a free-standing (-111) film of 8 cation layers cut from monoclinic (P21/c) ZrO2, in-plane lattice relaxed, with areas as cut, bare
functional: r²SCAN+rVV10
remark: not checked against measurements
average bond length of 2-fold coordinated surface O: 1.98 Å
mean QTAIM charge of surface O with 2 nearest-neighbour cations: -1.21 e
average bond length of 3-fold coordinated surface O: 2.15 Å
mean QTAIM charge of surface O with 3 nearest-neighbour cations: -1.33 e
average bond length of 4-fold coordinated surface O: 2.20 Å
mean QTAIM charge of surface O with 4 nearest-neighbour cations: -1.36 e